Computed values

Within PBEsol, TaZrC2 in R-3m (uniaxial strain ∥ [0001]: +2%) is found to have a near-Fermi-level density of states (DOS, window half-width ≈ 0.2 eV) of 0.288 states/eV per atom, a ⟨vF⟩ of 7.220 10⁵ m/s, a total energy per atom referenced to zero strain of 6.206 meV/atom and a uniaxial stress σ (positive in tension) of 8.643 GPa.